With r2SCAN, we obtain for Co₂CaGeSi (I4mm) a C11 of 235 GPa, a C12 of 72.3 GPa, a C13 of 64.2 GPa, a C33 of 159 GPa, a C44 of 84.5 GPa and a C66 of 100 GPa.
With r2SCAN, we obtain for Zr5CdPb3 (P63/mcm) a C11 of 189 GPa, a C12 of 80.9 GPa, a C13 of 50.2 GPa, a C33 of 205 GPa and a C44 of 51.0 GPa.
Calculations on ZnCuSrF₆ (C2) with r2SCAN yield a C44 of 31.0 GPa, a C55 of 32.1 GPa, a C66 of 24.1 GPa, a C15 of -19.6 GPa, a C25 of 3.7 GPa and a C35 of -4.4 GPa.
Calculations on BaAuSi (P213) with r2SCAN yield a C11 of 88.4 GPa, a C12 of 50.0 GPa and a C44 of 31.0 GPa.
With r2SCAN, we obtain for AlMg₃Ba₂ (R-3m) a C11 of 49.3 GPa, a C12 of 17.3 GPa, a C13 of 14.5 GPa, a C33 of 48.2 GPa, a C44 of 16.4 GPa and a C14 of 0.7 GPa.
Calculations on Ti₁₉O₃₀ (P1) with r²SCAN+U yield a C11 of 296 GPa, a C12 of 139 GPa, a C13 of 135 GPa, a C22 of 245 GPa, a C23 of 132 GPa and a C33 of 270 GPa.
Calculations on C₂₃H₃₀O₉ (P1) with r²SCAN+rVV10 yield a C45 of -1.4 GPa, a C46 of 0.0 GPa and a C56 of -0.2 GPa.
With r2SCAN, we obtain for CsHf₂As₃O₁₂ (R-3c) a C11 of 122 GPa, a C12 of 55.1 GPa, a C13 of 89.2 GPa, a C33 of 191 GPa, a C44 of 74.0 GPa and a C14 of -12.4 GPa.